DFT results

Task: estimate the PBEsol+D3 result for Cu substituting for Zn in MgCdZn2S4 (I-42m) (1 in 8) (remark: doubtful: the moment doesn't fit the electron count, so bands are partly filled on this k-mesh).
Answer: net spin magnetisation per cell 0.782 μ_B and maximum spin magnetic moment on a single atom 0.259 μ_B

Task: estimate the r2SCAN meta-GGA result for Ta_Zr in zirconium tungstate (Pmn21) (1 in every 4 substituted) (remark: doubtful: the moment doesn't fit the electron count, so bands are partly filled on this k-mesh).
Answer: net spin magnetisation per cell 0.750 μ_B and maximum spin magnetic moment on a single atom 0.191 μ_B

Task: estimate the r2SCAN+D3(BJ) result for v_Mg⁰ (site 1 of 2) in CdMg4O6Zn (C2/m) (supercell size: 24 atoms).
Answer: net spin magnetisation per cell 2 μ_B and maximum spin magnetic moment on a single atom 0.428 μ_B

Q: What does r2SCAN meta-GGA give for S_O (site 2 of 3) in Mn4O8Sn (C2/m) (1 in every 16 substituted) (remark: not the ground state)?
A: The net spin magnetisation per cell is 32 μ_B and the maximum spin magnetic moment on a single atom is 3.529 μ_B.